DFT results

According to RPBE on r²SCAN geometries, Zn diffusing interstitially in zirconium (Zr) (space group P6_3/mmc) (remark: not checked against measurements; a lower path may be missing) has a highest saddle-point energy along the Zn diffusion path relative to bulk Zn of 2.03 eV.
At the harmonic transition-state theory on RPBE//rev-vdW-DF2 level, the surface reaction CH3OH(ad) → CH3O(ad) + H(ad) on ethylbenzene-modified Ru(10-15) (1.8 molecules nm⁻²) (1.69 nm² cell, PhEt: ethylbenzene) shows a log10(k_rev/s⁻¹) at 300 °C, per site at unit coverages of 3.6.
According to DD-PBE0 on HSE06 geometries, vanadium substituting for B in zinc-blende boron nitride (charge 0, spin 1, about Td symmetry, nucleus: B with 4 N at 1.52 to 1.58 Å, 2.61 Å from the atom with the most spin, mean of 12 alike) has an isotropic hyperfine parameter a for ¹¹B of 7.12 MHz, a ¹¹B anisotropic hyperfine constant b (A∥ = a + 2b) of 1.40 MHz, a ¹¹B nuclear quadrupole coupling eQV_zz/h of 0.34 MHz and a N↑ − N↓ in the atom's Voronoi cell of 0.010 electrons.
At the DFT-r2SCAN level, an O atom (bonded to 4 Ga at 1.89 to 2.28 Å) in amorphous indium-gallium oxide (1:5 In:Ga) (quenched, defect-free, sample ID 4) (remark: such values missed their lab check; a learned potential made the glass) shows an electric quadrupole coupling constant C_Q of the O-17 nucleus of -3.31 MHz and an electric field gradient asymmetry parameter of 0.85.
At the HSE06 on r²SCAN geometries level, an O atom (bonded to 1 Ga and 2 Zn; 3.57 Å from the defect) at interstitial H (charge -1; as a hydroxyl; nearest metals Ga at 2.5 Å, Ga at 2.7 Å, Ga at 3.1 Å, Ga at 3.3 Å and Ga at 3.3 Å) in amorphous Ga-Zn oxide (Ga:Zn = 2:1) (remark: such values missed their lab check; a learned potential made the glass; metals trap two of the electrons; includes a lasting rearrangement of the glass) shows an electric quadrupole coupling constant C_Q of the O-17 nucleus of 5.51 MHz.
According to HSE06-D3(BJ) on r²SCAN+rVV10 geometries, SnSSe (S/Sn/Se, bottom to top) atop monolayer SnS2, AbC CaB stacking (site letters run upward, cations lowercase and anions uppercase, layers constrained to equal in-plane lattice constants) (remark: not checked against measurements) has a Δφ (electrostatic potential in vacuum, above minus below) of 317.0 mV.
At the DFT-r2SCAN level, the Si_Ga–Cu_Ga center in gallium monoarsenide (GaAs) (charge -1, Cs symmetry, local vibrational mode: the 3rd highest of 3) shows a mode kinetic energy fraction on the defect Si of 0.81, a fractional contribution to the mode's kinetic energy from the larger contributor of 2 arsenic atoms 2.41 Å from the defect's silicon of 0.08, a mode kinetic energy fraction on As at 2.41 Å from the defect Si atom (lower value of 2 such neighbors) of 0.07 and an angle between ⟨110⟩ and the displacement of the defect Si atom of 1 °.
At the RPBE ΔSCF on r²SCAN+rVV10 geometries level, a surface Ti atom (bonded to 5 N, and to O of the adsorbate; 0.2 Å above the adsorbate-free surface's top heavy atom) beside the adsorbed product of the step MeOH → OMe* + H* (MeOH dissociates at a bond to H) on bare TiN(100) surface (areal coverage of 0.86 per square nanometer) (remark: its lab check passed, but had no case like this; the program warned about the relaxation's electronic state; the product may have lower forms) shows a Ti 2p3/2 chemical shift referenced to the substrate's own Ti 2p3/2 line of 0.77 eV.
At the RPBE//r²SCAN+rVV10 level, the reaction F* + H* → HF(g) (recombinative desorption) at the two atoms of one dimer (Ge-F and Ge-H) on otherwise Cl-covered Ge(001)-2×1 (2.56 nm² cell) (remark: not checked against measurements) shows an overall reaction energy, products separated of 0.98 eV, a reaction energy ΔE before by-product desorption, products adsorbed of 0.70 eV and a desorption energy of the gas-phase product of 0.28 eV.
At the optB88-vdW//rev-vdW-DF2 level, the Ir(acac)3* → Ir(CH3C(O)CC(CH3)O)(acac)2* + H* step on iridium (111) bearing 11.2 adsorbed Al atoms per nm² (1.61 nm² cell, acac: acetylacetonate) (remark: the same calculation in rev-vdW-DF2 missed its lab check on clean surfaces' barriers; the surface itself rearranges; the layer rearranges into a higher form than its reference, and a lower one may exist; the search may have missed a lower arrangement of the layer) shows an E_a from the adsorbed reactant of 1.33 eV.
At the B3LYP-D4/C-PCM level, HF2⁻-mediated Ge–Si bond breaking with NH4⁺ participation in the SiGe model compound Ge(SiH3)3-SiH3 in water (direct reaction with 1 M pre-associated etchant without forming an adduct, 3 extra explicit solvent waters) (remark: this method missed its lab check; ωB97M-V's barriers for Ge and SiGe are far above those from measured etch rates) shows a free-energy increase ΔG at 25 °C between the two states identified by ωB97M-V as setting the barrier of 194.6 kJ mol⁻¹.
According to rev-vdW-DF2, HfF4 adsorbed on Hf/N-terminated HfN(100) (remark: this method missed its lab check on binding energies) has a harmonic ΔG_ads at 200 °C, 10 Pa of -1.89 eV, a harmonic ΔG_ads at 300 °C, 10 Pa of -1.63 eV and a harmonic ΔG_ads at 400 °C, 10 Pa of -1.36 eV.
According to optB88-vdW, diantimony tritelluride (Sb2Te3) (space group R-3m) (tetradymite structure, uniaxial tensile stress along [10-10]) (remark: not checked against measurements; in r2SCAN+rVV10 an instability sets in before the peak) has a nominal tensile strain at the stress maximum of 25 %.
According to HSE06 on r²SCAN geometries, an H atom (neighbours Ga at 1.71 Å (which has 3 O), Zn at 1.83 Å (3 O), Zn at 2.23 Å (4 O); nearest O at 2.40 and 2.59 Å) at an O vacancy holding one H (charge -1; as H on metal; the missing O was bonded to 2 Ga and 1 Zn; nearest metals Ga at 1.4 Å, Ga at 1.6 Å, Zn at 1.7 Å, Zn at 3.2 Å and Zn at 3.3 Å) in amorphous gallium-zinc oxide (1:5 Ga:Zn) (remark: such values missed their lab check, which had only other elements; a learned potential made the glass; it may ionize in a larger cell; metals trap two of the electrons, and in HSE06 such forms are almost never as stable as charge +1) has a ²H C_Q of 0.034 MHz and an electric field gradient asymmetry parameter of 0.61.
According to harmonic transition-state theory on rev-vdW-DF2, the reaction SiH3N(CH3)2* → SiH2N(CH3)2* + H* on Ni-terminated δ-Ni2Si(100) (axes b < a < c) precovered with 13.4 Si per nm² (1.05 nm² cell) (remark: this method missed its lab check on clean surfaces' barriers; the surface itself rearranges; may be too fast, as any rise to the separated fragments isn't counted) has a decadic logarithm of the forward rate coefficient in s⁻¹ at 200 °C of 7.7, a decadic logarithm of the forward rate coefficient in s⁻¹ at 300 °C of 8.5, a decadic logarithm of the forward rate coefficient in s⁻¹ at 400 °C of 9.1 and a log10 of the fraction of gas-phase collisions with the surface that lead to reaction at 300 °C of -1.6.
According to DD-r²SCAN, the Pt_Si–In_Si center in elemental silicon (Si) (total magnetic moment 1 μB for q = 0 and 0 μB for q = -1) (remark: such values missed their lab check) has a vertical PL energy, conduction band electron captured by the defect at q = 0 of 0.27 eV, a vertical defect-to-conduction-band transition energy, initial charge -1 of 0.58 eV, a vertical emission energy for radiative capture of a hole by the defect in charge state -1 of 0.57 eV and a vertical photoionization energy for hole emission from charge state 0 of 0.88 eV.